Computed values

Compound	Space group	Theory	Remark	Result
triclinic C28H32B2N8O2S4U	P-1	HSE06	-	calculated direct gap Eg^dir 2.74 eV; calculated band gap including spin-orbit coupling 2.53 eV; calculated smallest direct gap including spin–orbit coupling (SOC) 2.53 eV
monoclinic Nd2O2(O2)	C2/m	r2SCAN	-	stiffness matrix element C11 207 GPa; stiffness matrix element C12 126 GPa; stiffness matrix element C13 98.6 GPa; stiffness matrix element C22 225 GPa; stiffness matrix element C23 106 GPa; stiffness matrix element C33 195 GPa
tetragonal BaAg2SbAs	P4/nmm	r2SCAN+rVV10	-	E_f -0.57 eV/atom
cubic RbPuO3	Pm-3m	r2SCAN+U	-	avg. Bader vol. (Rb) 21.8 Å3; avg. Bader vol. (Pu) 14.7 Å3; avg. Bader vol. (O) 14.3 Å3
monoclinic NaNp2F8	C2/m	r2SCAN+U	-	abs(m_spin) on Np (SOC) 2.89 μB; net μ_spin (SOC) 6.75 μB per formula unit
monoclinic Na2NpGeTe4	P2/m	r2SCAN+rVV10 shifted to the HSE06 gap	-	calculated absorption threshold measured from the band-gap energy 0.15 eV; photon energy hν at the 10 per micron onset of direct absorption 2.11 eV; optical absorption coefficient for vertical transitions at a wavelength of 589 nm 9.9 per μm; maximum theoretical PV efficiency for a 0.5-micrometer-thick absorber (direct absorption only) 21.0 %
trigonal Na4La2Br9	P-3c1	r2SCAN+rVV10	-	distance between the nearest sodium and bromine atoms 2.91 Å; distance between the nearest lanthanum and bromine atoms 2.96 Å
cubic Mg3Ni2Si	Fd-3m	r2SCAN	metallic, and in good metals electrons carry most of the heat	ratio of bulk modulus to shear modulus 1.41; longitudinal sound velocity vL 6.83 km s⁻¹; transverse wave speed cT 4.12 km s⁻¹; Debye velocity 4.56 km s⁻¹; θ_Debye 553 K; minimum lattice thermal conductivity κ_min 1.4 W/m·K
orthorhombic K5PaF9	Cmc21	r2SCAN	-	VBM offset between the two spin channels 4.84 eV; opposite-spin conduction band edge above the CBM 0.53 eV
tetragonal La2Ni3Ga4Al	P-4m2	r2SCAN	-	La 5d PDOS per atom integrated over occupied states 2.2; occupied La 5d band centre relative to EF -2.40 eV; La 4f PDOS per atom integrated over occupied states 0.2; occupied La 4f band centre relative to EF -1.52 eV; Ni 3d PDOS per atom integrated over occupied states 8.9; occupied Ni 3d band centre relative to EF -1.66 eV
orthorhombic Mn2GeSe4	Pnma	r2SCAN	-	hole effective mass along the b axis 0.33 mₑ; mh* along c 1.5 mₑ
monoclinic MoRu5	Cm	r2SCAN	-	average interband ε₂ between 800 and 2500 nm 59